Simulation summary

We ran r2SCAN+rVV10 on SrTiO3(110)/CaO2(001) and found that its interfacial work of separation is 1.01 J/m2, its shortest interatomic distance across the interface is 2.19 Å and its interfacial dipole is 0.77 eV. When ThP(100)/HfN(100) is calculated with r2SCAN+rVV10, the interfacial work of separation is 1.38 J/m2, the shortest interatomic distance across the interface is 2.68 Å and the work function difference (film minus the substrate) is 0.72 eV. When Re(10-10)/SrMnO3(111) is calculated with r2SCAN+rVV10 (remark: this method failed a lab check: work of separation), the interfacial work of separation is 2.96 J/m2. We ran r2SCAN+rVV10 on InP(100)/hexagonal MoTe2(0001) and found that its interfacial work of separation is 0.33 J/m2, its shortest interatomic distance across the interface is 3.16 Å and its interfacial dipole is 0.36 eV. We ran r2SCAN+rVV10 on LaN(100)/CaP(10-10) and found that its interfacial work of separation is 0.96 J/m2, its shortest interatomic distance across the interface is 2.61 Å and its interfacial dipole is -0.59 eV. When CaPdF6(11-20)/BaO2(001) is calculated with r2SCAN+rVV10, the interfacial work of separation is 0.59 J/m2, the shortest interatomic distance across the interface is 2.55 Å and the interfacial dipole is 2.64 eV. When Si3Ge(210) [diamond structure (310)]/tetragonal GeO2(100) is calculated with r2SCAN+rVV10, the interfacial work of separation is 1.52 J/m2, the shortest interatomic distance across the interface is 1.62 Å and the interfacial dipole is -0.68 eV. When PtSi(101)/AlInP2(112) [zincblende (110)] is calculated with r2SCAN+rVV10 (remark: this method failed a lab check: work of separation), the interfacial work of separation is 1.70 J/m2.